[harmonic transition-state theory on r²SCAN+rVV10//rev-vdW-DF2] SiCl2N(C(CH3)(NCH(CH3)2))(CH(CH3)2)* → SiClN(C(CH3)(NCH(CH3)2))(CH(CH3)2)* + Cl* on Si-terminated CoSi2(111) (remark: the same calculation in rev-vdW-DF2 missed its lab check on barriers): log10 of the forward rate constant in s⁻¹ (200 °C) = 7.9, log10 of the forward rate constant in s⁻¹ (300 °C) = 8.9, log10 of the forward rate constant in s⁻¹ (400 °C) = 9.6, log10 of the backward rate constant in s⁻¹ (300 °C, per site at unit coverages) = 7.0
[HSE06 (relaxed in HSE06)] N_O defect in a-In-Zn-O (In/Zn = 1/1), at an O site originally bonded to Zn at 1.96 Å, In at 2.09 Å, In at 2.14 Å, Zn at 2.22 Å (remark: a learned potential made the glass; not checked against measurements, and a related check on crystals missed; one site in one model; includes a lasting rearrangement of the glass): effective correlation energy U = 0.08 eV
[HSE06] α-quartz SiO2, magnesium–fluorine defect pair (Mg_Si–F_i), charge -2, spin 1/2, about C1 symmetry, nucleus: Si with 4 O at 1.64 to 1.69 Å and 1 F at 1.77 Å, 1.67 Å from the atom with the most spin: net spin on the atom (in its Voronoi cell) = -0.015 electrons, net s spin on the atom (in its PAW sphere) = -0.004 electrons, net p spin on the atom (in its PAW sphere) = -0.009 electrons, net d spin on the atom (in its PAW sphere) = -0.004 electrons
[r²SCAN+rVV10] amorphous TiO2 with 4.1 OH/nm², reaction MoO2Cl2 → MoO2Cl* + Cl*, 1.46 nm² cell (remark: this method missed its lab check on barriers; one patch of a glass that a learned potential made): activation barrier (from the adsorbed state) = 0.36 eV, transition-state energy (relative to the separated reactants) = -1.03 eV
[RPBE//rev-vdW-DF2] COH* → OH* + C* on Ru(10-11) (remark: not checked against measurements): reaction energy (each species adsorbed separately) = -0.52 eV
[HISS] missing O atom near the interface of amorphous HfO2 with amorphous In3GaZn2O8, 6.4 Å into the amorphous In3GaZn2O8 from interface 1, at a site bonded to 1 Ga + 2 In + 1 Zn (remark: one site in one model; one charge is only metastable; not converged with the cell's size; a lower structure may be missing; the same calculation in HSE06 missed its lab check): transition level above valence band of amorphous In3GaZn2O8 (+2/+1) = 4.61 eV
[PBEsol] Ca-doped m-HfO2 (P21/c), 9.38 cat% Ca, with 4.69% compensating O vacancies, stress-free, one quasi-random Hf29Ca3O61 cell (remark: not checked against measurements; the polar phase is strongly distorted; a more distorted form of the stress-free polar phase is lower): energy relative to the polar Pca21 phase = -17.5 meV per formula unit
[B2GP-PLYP-D3(BJ)//ωB97X-D3(BJ)] gas-phase dissociation TiEtCl2 → TiEtCl + Cl (remark: not checked against measurements): bond dissociation energy at 0 K = 4.85 eV
[r²SCAN molecular dynamics] Si in #227, primary knock-on silicon atom, bonded to 4 Si, 144-atom cell at 0 K, kicked about 3° off [111], 3° from pointing at a bonded neighbour, on a line that passes 0.1 Å from the Si atom 2.4 Å ahead, one trajectory after a recoil of 13.1 eV: potential energy over the perfect crystal's (at 36.44 fs) = 5.62 eV, potential energy over the perfect crystal's (at 55.87 fs) = 9.43 eV, potential energy over the perfect crystal's (at 84.31 fs) = 10.43 eV
[scalar-relativistic r²SCAN] an isolated pair of neutral Sr and Xe atoms, lowest electronic state found, positive if the Xe end is positive: dipole moment (3.75 Å apart) = 2.22 D, dipole moment (4 Å apart) = 1.65 D, dipole moment (4.4 Å apart) = 0.92 D
[transition-state theory on r²SCAN+rVV10] bare (10-10) surface of wurtzite ZnO, ligand transfer O* + COCl2 → O-COCl* + Cl*, which hands Cl to a top Zn atom (originally bonded to 3 O), 1.34 nm² cell (remark: not checked against measurements): log10 of the rate constant of crossing the barrier in s⁻¹ (from the adsorbed state, 150 °C) = 11.5, log10 of the rate constant of crossing the barrier in s⁻¹ (from the adsorbed state, 250 °C) = 11.6, log10 of the rate constant of crossing the barrier in s⁻¹ (from the adsorbed state, 350 °C) = 11.7
[ωB97M-V//ωB97X-D3(BJ)] reaction BaF2(g) + e⁻ → BaF(g) + F⁻(g) (remark: not checked against measurements): thermochemical threshold energy at 0 K = 2.77 eV
[HSE06 on r²SCAN geometries] amorphous InGaZnO_x (In/Ga/Zn molar ratio 1/1/2), O atom (bonded to 2 In, 1 Ga and 1 Zn; 3.25 Å from the defect) at an O vacancy (charge 0; the missing O was bonded to 1 In, 1 Ga and 2 Zn; nearest metals Zn at 1.6 Å, In at 1.9 Å, Zn at 2.3 Å, Ga at 2.5 Å and Zn at 3.2 Å) (remark: such values missed their lab check; a learned potential made the glass; it may ionize in a larger cell; includes a lasting rearrangement of the glass; the sign means little, as η is near 1): quadrupole coupling C_Q of ¹⁷O = 2.87 MHz
[PBEsol (partly with r²SCAN force constants) + T-matrix and Boltzmann transport] alpha-Ga2O3 in R-3c, interstitial Li, charge +1, no free-carrier scattering, 1e20 defects/cm³ (remark: the same calculation in r2SCAN missed its lab check on dopants that give free carriers; the defect's scattering is probably a little low): mean phonon-defect scattering rate from the force-constant change alone (1.5 THz) = 0.68 ns⁻¹, mean phonon-defect scattering rate from the force-constant change alone (2 THz) = 2.2 ns⁻¹, mean phonon-defect scattering rate from the force-constant change alone (3 THz) = 19 ns⁻¹, mean phonon-defect scattering rate from the force-constant change alone (4 THz) = 59 ns⁻¹, mean phonon-defect scattering rate from the force-constant change alone (6 THz) = 52 ns⁻¹, mean phonon-defect scattering rate from the force-constant change alone (8 THz) = 95 ns⁻¹
[r²SCAN+rVV10] Zn2SiO4 glass, reaction Si-O + HF → Si-F + H-O of one molecule with one Si-O bond, at one 1.64 Å bond picked for a low transition state, with the attacked Si bonded to 4 O, and the leaving O to 1 Si and 2 Zn at angles of 108° and 125° to the bond (remark: barely checked against measurements; a learned potential made the glass; other bonds change too; probably about 0.2 eV too low, to judge by coupled cluster on molecules; the search is unsure in glasses with a metal; includes a lasting rearrangement of the glass; a higher saddle may lie on the way): transition-state energy (relative to the free gas and the empty glass) = -0.41 eV
[transition-state theory on r²SCAN+rVV10] bare Mo(110), reaction MoOF4 → MoOF4* (between the inhibitors) at a full inhibitor layer of butanethiol (bound by BuSH → C4H9S* + ½ H2; 5.9 per nm²), less one molecule per cell,, 1.54 nm² cell, gas at 10 Pa (remark: not checked against measurements; from a constrained structure, not a true saddle; the adsorbed precursor is ionized, so this holds only at about one per cell; the inhibitors move aside, over an unknown barrier; the top may be a constrained point on the way into the layer; with estimated vibrations): log10 of the prefactor of the reaction from the adsorbed state in s⁻¹ (400 °C) = 12.2, log10 of the rate constant of the reaction from the adsorbed state in s⁻¹ (400 °C) = 9.4